First-principles data

Crystal; Space group; Case; Functional; Remark; Result
PtPd2In; P4/mmm; neutral Pd-on-In antisite, 32-atom cell; PBEsol; -; average DOS within approximately ±0.4 eV of the Fermi level 0.873 states/eV per atom
MgZn5Te6; P3m1; Al(Zn) defect (site 2 of 5), 1 in 15; PBEsol; doubtful; "net spin magnetisation per cell 0.067 Bohr magnetons; largest atomic spin magnetic moment 0.009 Bohr magnetons"
La2SnI2; P-3m1; -; PET-OMat-S+D3(BJ) (machine-learned potential); -; volume 39.1 A^3/atom
Y5Co2Si; Fmmm; Fe(Co) defect (site 1 of 2), 1 in 8; r2SCAN; doubtful: the cells may be in different spin or electronic states, so their differences needn't come from the stated change; "unit-cell edge length a 10.44 Å; cell parameter along the b axis 10.49 Å; cell length c 13.81 Å; per-atom volume change ΔV/V0 2.380 %"
AlIn5P2As3Sb; Pm; -; HSE06; doubtful: it includes the strain energy of another functional's geometry; E_mix (ref. In6P2As3Sb and Al6P2As3Sb, both Pmm2) 7.332 meV atom⁻¹
MgLu2B6; P6/mmm; -; PET-MAD-S 1.6 (machine-learned potential); -; volume 10.6 A^3/atom
Y6Al2N; Fm-3m; (111) surface, 21.9 Å film; r2SCAN; -; work function Φ 3.55 eV
Ca2HfO4; Pbam; Bi(Hf) defect, 1 in 4; r2SCAN; -; "calculated widest band gap in the vicinity of the Fermi level 2.314 eV; calculated occupied-unoccupied gap 0.000 eV"